DFT results

Si (space group #227), In on Si's site at the 30° Shockley partial, Burgers vector 1/6⟨112⟩, line along ⟨110⟩, glide plane (111), core structure: glide set, with its core atoms paired along the line, one defect per 15.4 Å of line | DFT-r2SCAN (remark: not checked against measurements) | charge transition level ε(0/-1) at the dislocation core, relative to the bulk VBM: 0.22 eV | ε(0/-1) − E_VBM in the bulk: 0.07 eV
GaAs (space group F-43m), Fe on Ga's site at the As core of the 90° Shockley partial, Burgers vector 1/6⟨112⟩, line along ⟨110⟩, glide plane (111), core structure: glide set, with the double-period reconstruction, one defect per 16.0 Å of line | DFT-r2SCAN (remark: not checked against measurements) | ε(0/-1) − E_VBM in the bulk: 0.48 eV